Calculated properties

CoNb<sub>2</sub>NiSi<sub>2</sub> (R-3m) was studied in vdW-DF-cx, where its formation energy equals -0.15 eV per atom.

C<sub>5</sub>Ta<sub>4</sub>Zr (R-3m) (-3% (0001) biaxial strain) was studied in SevenNet-l3i5 (machine-learned potential), where its energy relative to the unstrained cell equals 32.78 meV/atom and its mean in-plane stress, positive in tension equals -15.61 GPa.

Zr2TaC (P63/mmc) was studied in SevenNet-0 (machine-learned potential), where its shear modulus (Hill average) equals 25.88 GPa, its Young's modulus (Hill average) equals 73.47 GPa, its elastic constant C11 equals 230.8 GPa, its elastic constant C12 equals 127.8 GPa, its elastic constant C13 equals 114.3 GPa and its elastic constant C33 equals 201.5 GPa.

AlKNb<sub>2</sub>O<sub>6</sub> (I-42m) was studied in PBEsol, where its formation energy equals -2.34 eV per atom.